Computed values

r2SCAN+rVV10 run on triclinic C₃₂H₂₈N₂S₄ [P1̄, #2] finished: effective mass of electrons = 12.00 m_0
DFT-r2SCAN run on tetragonal NaAgF₄ [I4/mcm, #140] finished: effective mass of electrons = 3.20 m_0